{"compound": "trigonal In₃LaY₂", "space_group": "P3̄m1, trigonal", "method": "DFT (PBE)", "bulk modulus [GPa]": 54}
{"compound": "hexagonal ordered Mg₀.₇₅Cd₀.₂₅", "space_group": "P6₃/mmc, hexagonal", "method": "r2SCAN meta-GGA", "bulk modulus [GPa]": 46}
{"compound": "hexagonal LaNiP₂Sc", "space_group": "P6₃mc, hexagonal", "method": "r2SCAN meta-GGA", "bulk modulus [GPa]": 111}
{"compound": "YbOs2Si2", "space_group": "I4/mmm", "method": "r2SCAN meta-GGA", "bulk modulus [GPa]": 163}
{"compound": "orthorhombic HgLa₅N₂", "space_group": "Cmmm, orthorhombic", "method": "r2SCAN meta-GGA", "bulk modulus [GPa]": 66}
{"compound": "LiTi2O2", "space_group": "R-3m", "method": "r2SCAN meta-GGA", "bulk modulus [GPa]": 141}
{"compound": "orthorhombic GdRu₂Si", "space_group": "Cmcm, orthorhombic", "method": "r2SCAN meta-GGA", "bulk modulus [GPa]": 158}
{"compound": "tetragonal LiPdSn₄", "space_group": "I4/mcm, tetragonal", "method": "r2SCAN meta-GGA", "bulk modulus [GPa]": 57}